Simulation summary

At the GGA-PBE level, Al₄RuCuNbTi [Pmm2, No. 25] (superlattice with a 1 + 1 repeat) shows a mean interatomic distance between copper and its 12 nearest neighbouring atoms of 2.801 Å. According to GGA-PBEsol, Ag4CoCuSn2 [Pm] (1 + 1 superlattice) has a mean interatomic distance between copper and its 12 nearest neighbouring atoms of 2.845 Å and a mean interatomic distance between cobalt and its 12 nearest neighbouring atoms of 2.858 Å.